Crystal  Symmetry  System  Functional  Remark  Result
Ca2Au2PSb  P3m1  -  r2SCAN meta-GGA  -  formation energy per atom -0.9 eV atom⁻¹
ZnHfPtPd intermetallic  F-43m  lattice parameters set to MgHfPtPd values  TM  -  near-Fermi-level density of states (DOS, window half-width ≈ 0.2 eV) 0.528 states/eV per atom; mean Fermi speed 5.708 10⁵ m/s
Nb2Ti2CN3  P2/m  -  r2SCAN meta-GGA  -  theoretical density 6.791 g cm⁻³; mean nearest-neighbour distance 2.158 Å; a-axis lattice constant 5.175 Å; cell length b 2.995 Å; c lattice constant 5.293 Å; β (conventional cell) 90.16 degrees
copper indium gallium oxide (Cu<sub>2</sub>InGaO<sub>4</sub>)  P-6m2  -  r2SCAN meta-GGA  without LO-TO splitting  top zone-centre optical mode 740 cm-1